- epsilon-InSe, two-dimensional crystal, 3-layer stack: optB88-vdW hole effective mass mh* harmonically averaged over directions 2.172 m_0
- BaCaZnN2 [I4mm, no. 107]: AM05 (remark: doubtful) hole effective mass mh* harmonically averaged over directions 0.867 m_0
- SnSSe [C2/c, no. 15], two-dimensional crystal, 1 ML: mBEEF hole effective mass mh* harmonically averaged over directions 0.662 m_0
- In2Al3GaTe5Se [Cm, no. 8]: rev-vdW-DF2 hole effective mass mh* harmonically averaged over directions 0.348 m_0, ΔE_mix vs. Cm In2Ga4Te5Se and Cm In2Al4Te5Se -9.105 meV atom⁻¹
- NbSe2Br2 [C2/m, no. 12], two-dimensional crystal, 2-layer stack: r²SCAN+D3(BJ) hole effective mass mh* harmonically averaged over directions 3.274 m_0
- K2Ba2Hg2BiSb [P-4m2, no. 115]: r²SCAN+D3(BJ) hole effective mass mh* harmonically averaged over directions 0.319 m_0
- AlPSiS [P3m1, no. 156]: r²SCAN+D3(BJ)-ATM hole effective mass mh* harmonically averaged over directions 0.577 m_0
- KCdFCl2 [P21/m]: DFT-PBEsol (remark: doubtful) hole effective mass mh* harmonically averaged over directions 1.260 m_0
- Ga4Al5InP4Sb6 [Cm, no. 8]: DFT-r2SCAN hole effective mass mh* harmonically averaged over directions 0.208 m_0, ΔE_mix vs. R3m Ga2Al3P2Sb3 and R3m Ga2In3P2Sb3 8.078 meV atom⁻¹
- Sr6TiMnSn2O14 [Amm2, no. 38]: DFT-r2SCAN hole effective mass mh* harmonically averaged over directions 1.490 m_0, highest spin moment of any atom 2.603 μB
- BSe [Fmm2, no. 42]: DFT (LDA) hole effective mass mh* harmonically averaged over directions 0.704 m_0
- RaS2 [C2/c, no. 15]: DFT-HSE06 hole effective mass mh* harmonically averaged over directions 1.453 m_0
- ThZr3N4I4 [I4mm, no. 107]: rev-vdW-DF2 hole effective mass mh* harmonically averaged over directions 0.479 m_0
- CsRbScAgF6 [R3, no. 146]: BEEF-vdW (remark: doubtful) hole effective mass mh* harmonically averaged over directions 2.712 m_0
- Ba2Zr3O8 [C2/m, no. 12]: DFT-r2SCAN (remark: doubtful) hole effective mass mh* harmonically averaged over directions 2.861 m_0
- MnCr2O8 [P-3, no. 147], two-dimensional crystal, 2-layer stack: rVV10 (remark: doubtful) hole effective mass mh* harmonically averaged over directions 8.203 m_0